| Crystal | System | Functional | Remark | d(O–Ir) [Å] | d(O–C_ads) [Å] |
|---|---|---|---|---|---|
| (2×2)-O_fcc/Ir(111) at θ_O = 0.25 | surface O atom (bonded to Ir, and to C of the adsorbate; 0.7 Å above the adsorbate-free surface's top heavy atom) beside reacted Co(CO)3(NO) (split into C2CoNO3 (on Ir) and CO (on Ir and O)), surface coverage 0.98 nm⁻² | r2SCAN+rVV10 | other products may be lower | 2.06 | 1.28 |